First-principles data

the gas-phase protolysis MoI4 + HN(CH3)2 → Mo(N(CH3)2)I3 + HI
functional: ωB97X-D3(BJ)
Mo-N distance (new bond in the first product): 1.85 Å
Mo-N Mayer bond order (new bond in the first product): 1.22
Hirshfeld charge on the Mo in the first product: 0.44 e
H-I distance (new bond in the second product): 1.61 Å
H-I Mayer bond order (new bond in the second product): 0.99

transition state of the gas-phase protolysis Mo((CH3)3CN)2(N(CH3)2)2 + N2H4 → Mo((CH3)3CN)2(N(CH3)2)(NH2NH) + HN(CH3)2, singlet path
functional: ωB97X-D3(BJ)
Mo-N distance (breaking bond): 2.21 Å
Mo-N Mayer bond order (breaking bond): 0.58
H-N distance (breaking bond): 1.31 Å
H-N Mayer bond order (breaking bond): 0.47
Mo-N distance (forming bond): 2.26 Å
Mo-N Mayer bond order (forming bond): 0.65

gas-phase ligand exchange MoHCp(CO)3 + SiH3N(CH3)2 → Mo(N(CH3)2)Cp(CO)3 + SiH4
functional: ωB97X-D3(BJ)
Mo-N distance (new bond in the first product): 2.10 Å
Mo-N Mayer bond order (new bond in the first product): 0.72
Hirshfeld charge on the Mo in the first product: 0.40 e
Si-H distance (new bond in the second product): 1.48 Å
Si-H Mayer bond order (new bond in the second product): 0.96
Hirshfeld charge on the Si in the second product: 0.29 e